{"compound": "decomposition of chemisorbed or physisorbed AlClI₂ to surface-bound AlClI and I on Al/Ir-terminated IrAl(110)", "method": "optB88-vdW//rev-vdW-DF2", "remark": "this method puts whole depositions too far uphill", "ΔE_rxn (species adsorbed separately) [eV]": 0.04}
{"compound": "H-transfer step from adsorbed CH₂OH to the Ru(10-11) surface, CH₂OH* → CHOH* + H*", "method": "rev-vdW-DF2", "remark": "not checked against measurements", "ΔE_rxn (species adsorbed separately) [eV]": -0.34}
{"compound": "surface decomposition of CH₃CHCH₂* to CH₃CHCH* + H* on the Si termination of TiSi₂(111) in the C54 phase", "method": "harmonic transition-state theory on r²SCAN+rVV10//rev-vdW-DF2", "remark": "the same calculation in rev-vdW-DF2 missed its lab check on barriers", "log10 of the forward rate coefficient in s⁻¹ at 200 °C": 6.4, "log10 of the forward rate coefficient in s⁻¹ at 300 °C": 7.6, "log10 of the forward rate coefficient in s⁻¹ at 400 °C": 8.5, "log10 of the reverse rate constant in s⁻¹ at 300 °C, per site at unit coverages": 6.3, "log10 of the probability of reaction per surface impingement from the gas at 300 °C": -3.4}
{"compound": "Si2H6 adsorbed on Mo(110) precovered with 10.7 Si per nm²", "system": "1.12 nm² cell", "method": "RPBE//rev-vdW-DF2", "remark": "the same calculation in rev-vdW-DF2 missed its lab check on clean surfaces", "adsorption energy E_ads (negative = bound) [eV]": 0.22}
{"compound": "Ni adatom on a free-standing 1H-MoSe₂ monolayer with a V_Se2 column vacancy (top and bottom Se of the same column missing)", "method": "RPBE on r²SCAN+rVV10 geometries", "remark": "the same calculation in r2SCAN+rVV10 missed its lab check", "binding energy at the most stable site, relative to the free atom (positive = bound) [eV]": 3.33, "lowest-energy-site energy with respect to an adatom on the pristine monolayer [eV]": -1.07}
{"compound": "the gas-phase ion-pair formation e⁻ + Hf(O)H2 → Hf(O)H⁺ (rearranged) + H⁻ + e⁻", "method": "CCSD(T)//ωB97X-D3(BJ)", "remark": "not checked against measurements", "minimum energy thermochemically required for the reaction at 0 K [eV]": 9.72}
{"compound": "amorphous InGaZnO4", "system": "O atom (bonded to 1 In, 2 Ga and 1 Zn at 1.87 to 2.49 Å), defect-free, quenched sample 3", "method": "HSE06 on r²SCAN geometries", "remark": "such values missed their lab check; a learned potential made the glass; the sign means little, as η is near 1", "¹⁷O quadrupole coupling constant (C_Q) [MHz]": 3.23}
{"compound": "amorphous gallium zinc oxide with an atomic Ga:Zn ratio of 1:1", "system": "13 O atoms (those within 4 Å of the defect) at interstitial H (charge -1; as H on metal; nearest metals Zn at 1.6 Å, Ga at 2.2 Å, Ga at 2.4 Å, Ga at 2.9 Å and Ga at 3.0 Å)", "method": "r²SCAN", "remark": "not checked against measurements; a learned potential made the glass; usually not the lowest form at this charge; without the cell's charged background, about 0.2 eV higher per unit of positive charge", "initial-state contribution to the mean oxygen 1s binding-energy shift from the same atoms in the absence of the defect [eV]": -0.06}
{"compound": "Cu", "space_group": "Fm-3m", "system": "unsupported 1.45-nm-thick nanosheet with (111) faces, made, 7 ML thick", "method": "PBEsol on rescaled r²SCAN geometries", "remark": "not checked against measurements", "energy per atom relative to the bulk crystal at 0 K [eV/atom]": 0.158, "energy relative to bulk, normalised to the nominal surface area (T = 0 K) [J/m²]": 1.61}
{"compound": "isolated He⁰–S⁰ atom pair", "system": "most stable electronic state found, E = 0 for the dissociated atoms", "method": "scalar-relativistic CCSD(T)", "remark": "not checked against measurements", "interaction potential at an internuclear distance of 1.2 Å [eV]": 3.141, "interaction potential at an internuclear distance of 1.3 Å [eV]": 2.405, "interaction potential at an internuclear distance of 1.4 Å [eV]": 2.003, "interaction potential at an internuclear distance of 1.5 Å [eV]": 1.779, "interaction potential at an internuclear distance of 1.6 Å [eV]": 1.646, "interaction potential at an internuclear distance of 1.8 Å [eV]": 1.140}
{"compound": "the gas-phase dissociation CdI⁺ → Cd + I⁺", "method": "ωB97M-V//ωB97X-D3(BJ)", "remark": "not checked against measurements", "energy change on dissociation at 0 K [eV]": 3.28}
{"compound": "Co(0001) (clean surface)", "system": "full inhibitor layer of acetic acid (bound by AcOH → C2H3O2* + ½ H2), A = 1.47 nm², θ = 6.8 molecules nm⁻²", "method": "r²SCAN+rVV10", "remark": "this method missed its lab check on layers' densities and losses", "mean reaction energy, ΔE_rxn, per molecule [eV]": -1.17, "ΔE_r of re-attaching the weakest-held molecule [eV]": -0.96}
{"compound": "H atom elimination from RuHF₃ upon gas-phase electron capture to leave the RuF₃⁻ anion", "method": "r²SCAN-D4//ωB97X-D3(BJ)", "remark": "not checked against measurements; a ground state's spin is unsure", "minimum energy thermochemically required for the reaction at 0 K [eV]": -0.37}
{"compound": "pair of identically oriented InSe monolayers stacked as AbbA BccB", "system": "compressive normal stress of 1 GPa across the layers, letters run bottom to top, capital letters denote anions", "method": "HSE06 on r²SCAN+rVV10 geometries", "remark": "not checked against measurements", "calculated electronic band gap [eV]": 1.79}
{"compound": "Se site substituted by OH in free-standing 2D 1T-SnSe₂", "method": "HSE", "remark": "such sites, shapes and spins missed their lab check", "N_↑ − N_↓ (q = +1) [μ_B]": 0.0}
{"compound": "diamond cubic Si", "system": "substitutional Au dopant (AuSi), -1 charge state, 1 × 10²⁰ defects per cm³, at 300 K within the relaxation time approximation, excluding scattering by free carriers", "method": "r²SCAN + T-matrix and Boltzmann transport", "remark": "this method missed its lab check on dopants that give free carriers; rough, as its electronic state depends on the k-points; sensitive to a small gap between the defect's levels", "phonon frequency at 50% thermal conductivity accumulation [THz]": 3.8, "MFP at the 50% point of the phonon thermal conductivity accumulation function [nm]": 56}